Computed values

In₂B₄N₃Sb₃ (space group P3m1, no. 156); rVV10; mean atomic volume 17 Å3/atom
CuBr-IV (space group P4/nmm), +2.25% biaxial strain in the (001) plane; PBE+D3(BJ) (remark: doubtful: the cell may not be fully relaxed); elastic strain energy 2.175 meV per atom; average in-plane stress (tensile positive) 1.135 GPa
Ta₃TiC₄ (tantalum titanium carbide) (space group Cmmm, no. 65); DFT (PBE); electronic density of states near the Fermi level (within about 0.2 eV) 0.314 states/eV per atom
TiSi₂O₆ (space group C2, no. 5), pressurized to 10 GPa; DFT (PBE); theoretical E_gap 4.5 eV
Y₂TaNbO₈ (yttrium tantalum niobium oxide) (space group C2, no. 5), +3% [010] uniaxial strain; MACE-MPA-0 (machine-learned potential); elastic strain energy 5.458 meV per atom; uniaxial stress (tension positive) 4.437 GPa
Co₃NiSi₄ (cobalt nickel silicide) (space group R3, no. 146), -1.2% [0001] uniaxial strain; GFN1-xTB (tight binding); elastic strain energy 0.736 meV per atom; uniaxial stress (tension positive) -1.611 GPa
Au-Cd-Sn compound Au₃CdSn (space group P3m1, no. 156); SevenNet-0 (machine-learned potential); second-order elastic constant C11 72.23 GPa; second-order elastic constant C12 77.24 GPa; second-order elastic constant C13 56.14 GPa; second-order elastic constant C33 91.37 GPa; second-order elastic constant C44 0.38 GPa
CuInAsCl (space group I2₁2₁2₁, no. 24), +2% biaxial strain parallel to (100); DFT (PBEsol); theoretical E_gap 0.0 eV
W-Mo compound W₃Mo₄ (space group R3̄m, no. 166); AM05; electronic density of states near the Fermi level (within about 0.2 eV) 0.775 states/eV per atom
ScBa₂NbO₆ (scandium barium niobium oxide) (space group P4/mmm, no. 123), -1.6% biaxial strain parallel to (001); DFT (PBE); elastic strain energy 7.612 meV per atom; average in-plane stress (tensile positive) -5.509 GPa
In₃AlS₄ (indium aluminum sulfide) (space group I4̄2m, no. 121); PET-OMat-S (machine-learned potential); lowest q = 0 optical phonon frequency ν_opt (minus sign if imaginary) -47.17 cm^-1
titanium dioxide(B) (space group C2/m, no. 12); DFT (LDA); electron band mass 1.95 m0 [observed: TiO2 (anatase, I41/amd): electron mass = 1 m_e (approximate)]
Ti-Ag compound Ti₃Ag (space group Pm3̄m, no. 221); SCAN; electronic density of states near the Fermi level (within about 0.2 eV) 1.603 states/eV per atom
Cd₂GeSiO₆ (space group R3, no. 146); MACE-MPA-0 (machine-learned potential); lowest q = 0 optical phonon frequency ν_opt (minus sign if imaginary) 108.0 cm^-1
titanium trialuminide (space group Pmm2, no. 25); DFT (PBEsol); formation enthalpy -0.3 eV atom⁻¹ [observed: TiAl3 (I4/mmm): formation enthalpy = -149.6 kJ/mol (from fcc Al and alpha-Ti)]
zinc-blende gallium arsenide, +4.5% strain along the [110] axis, no transverse cell relaxation; GFN1-xTB (tight binding); elastic strain energy 13.74 meV per atom; uniaxial stress (tension positive) 3.864 GPa
GeSc₄Te₇ (space group P3̄m1, no. 164); DFT (LDA); orientationally averaged effective hole mass (harmonic average) 0.393 m0
Ru-Ni-Al compound RuNiAl₂ (space group P4mm, no. 99); TPSS; electronic density of states near the Fermi level (within about 0.4 eV) 0.447 states/eV per atom
Cu-Ni compound Cu₃Ni₂ (space group P4/mmm, no. 123); DFT (PBE); mean atomic volume 11 Å3/atom
HfTa₂Nb₂C₅ (hafnium tantalum niobium carbide) (space group R3̄m, no. 166); DFT (r2SCAN) (remark: doubtful: it includes the strain energy of another functional's geometry); formation enthalpy -0.8 eV atom⁻¹
MoOsSe₂Te₂ (space group P2/m, no. 10); MACE-MPA-0 (machine-learned potential); mean atomic volume 22 Å3/atom
PtNiSi (platinum nickel silicide) (space group Amm2, no. 38); DFT (LDA); electronic density of states near the Fermi level (within about 0.2 eV) 0.224 states/eV per atom
In₂AlP₃ (indium aluminum phosphide) (space group P3m1, no. 156), (112̄0) biaxial strain, ε_∥ = +2%, ε_⊥ = 0; PET-OMat-S (machine-learned potential); elastic strain energy 9.243 meV per atom; average in-plane stress (tensile positive) 2.904 GPa
MgAgP (space group Pnma), -1.5% biaxial strain in the (001) plane; DFT (PBE); longest P bond length in the first coordination shell 2.950 Å; strain component in the direction normal to (001) 1.490 %
SbNbCl4I4 (space group Pmmm); DFT (PBEsol); theoretical E_gap 0.0 eV
NiPdIn2 (space group C2/m); DFT (PBEsol); density ρ 8.899 g/cm³; mean NN distance 2.644 Å; unit-cell parameter a 10.76 Å; b-axis length 8.810 Å; lattice constant c 5.377 Å; conventional unit-cell parameter β 119.9 deg
MgCdTe₂ (magnesium cadmium telluride) (space group P3m1, no. 156), -1.5% [112̄0] uniaxial strain; PBE0@PBE; theoretical min. direct gap 2.886 eV
Sc₃BSn (space group Pm3̄m, no. 221), at the lattice parameters of Sc₃BPb; PET-MAD-S 1.6 (machine-learned potential); lowest q = 0 optical phonon frequency ν_opt (minus sign if imaginary) 121.5 cm^-1
In₃Al₂GaO₆ (indium aluminum gallium oxide), free-standing 2D crystal; DFT (PBEsol); electron band mass 1.47 m0
ZrSSe, sheet, -1.6% biaxial strain in its plane; DFT (PBEsol); electron affinity χ 5.3 eV
nickel disilicide (space group Fm3̄m, no. 225), +3.6% strain along the [001] axis, no transverse cell relaxation; DFT (r2SCAN); electronic density of states near the Fermi level (within about 0.2 eV) 0.280 states/eV per atom; mean magnitude of the group velocity on the Fermi surface 7.380 10⁵ m/s
SnSi₂O₆ (space group C2, no. 5), +0.75% biaxial strain parallel to (001); rigid-ion Morse (force field); elastic strain energy 0.287 meV per atom; average in-plane stress (tensile positive) 0.422 GPa